Al2Au in #140, neutral Al vacancy (V_Al), 24 atoms/cell
functional: DFT-PBEsol
mean radial shift ⟨Δr⟩ of the defect's first neighbours (negative if inward): 0.154 Å
maximum host-atom displacement: 0.612 Å

tetragonal germanium dioxide, neutral O vacancy (V_O), 24-atom supercell at -2% (001) epitaxial strain
functional: DFT-PBE
mean radial shift ⟨Δr⟩ of the defect's first neighbours (negative if inward): -0.058 Å
maximum host-atom displacement: 0.095 Å